Simulation summary

[B2GP-PLYP-D3(BJ)//ωB97X-D3(BJ)] gas-phase dissociative electron attachment e⁻ + SiBr(NMe2) → SiBr⁻ + NMe2 (remark: not checked against measurements): thermodynamic threshold energy at 0 K = 2.72 eV
[CCSD(T)//ωB97X-D3(BJ)] the gas-phase dissociative ionization e⁻ + MoCp(CO) → MoCp⁺ + CO + 2 e⁻ (remark: not checked against measurements; some of this molecule's thresholds have a large triples correction; a ground state's spin is unsure): thermodynamic threshold energy at 0 K = 8.04 eV
[ωB97M-V//ωB97X-D3(BJ)] W(CO)4⁻ + PH3⁺ ion-pair channel of gas-phase W(CO)4(PH3) under electron impact (remark: not checked against measurements): thermodynamic threshold energy at 0 K = 9.55 eV
[CCSD(T)//ωB97X-D3(BJ)] the gas-phase dissociative electron attachment e⁻ + SnH2(NH2)2 → SnH2(NH2) + NH2⁻ (remark: not checked against measurements): thermodynamic threshold energy at 0 K = 2.46 eV
[r²SCAN-D4//ωB97X-D3(BJ)] gas-phase dissociative ionization e⁻ + Si(nPr)(OMe)2 → Si(nPr)(OMe) + OCH3⁺ (rearranged) + 2 e⁻ (remark: not checked against measurements): thermodynamic threshold energy at 0 K = 10.88 eV
[B2GP-PLYP-D3(BJ)//ωB97X-D3(BJ)] SF4⁻ formation by electron attachment to gas-phase SF5 with loss of a neutral fluorine atom (remark: not checked against measurements): thermodynamic threshold energy at 0 K = -0.05 eV
[CCSD(T)//ωB97X-D3(BJ)] the gas-phase dissociative electron attachment e⁻ + ScF2 → ScF⁻ + F (remark: not checked against measurements): thermodynamic threshold energy at 0 K = 5.68 eV
[B2GP-PLYP-D3(BJ)//ωB97X-D3(BJ)] ZrF4⁻ formation through loss of neutral CO in DEA to gaseous ZrF4(CO) (remark: not checked against measurements): thermodynamic threshold energy at 0 K = -0.24 eV
[B2GP-PLYP-D3(BJ)//ωB97X-D3(BJ)] gas-phase ion-pair formation e⁻ + SiCl3(OtBu) → SiCl2(OtBu)⁺ + Cl⁻ + e⁻ (remark: not checked against measurements): thermodynamic threshold energy at 0 K = 8.11 eV
[B2GP-PLYP-D3(BJ)//ωB97X-D3(BJ)] gas-phase dissociative electron attachment e⁻ + InMe(OMe) → InMe + OCH3⁻ (remark: not checked against measurements): thermodynamic threshold energy at 0 K = 0.35 eV
[B2GP-PLYP-D3(BJ)//ωB97X-D3(BJ)] the gas-phase dissociative ionization e⁻ + SbH2(iPr) → SbH(iPr)⁺ (rearranged) + H + 2 e⁻ (remark: not checked against measurements): thermodynamic threshold energy at 0 K = 10.31 eV
[B2GP-PLYP-D3(BJ)//ωB97X-D3(BJ)] dipolar dissociation (DD) channel e⁻ + MoOBr4 → Br⁻ + [MoOBr3]⁺ + e⁻ (gas phase) (remark: not checked against measurements): thermodynamic threshold energy at 0 K = 6.40 eV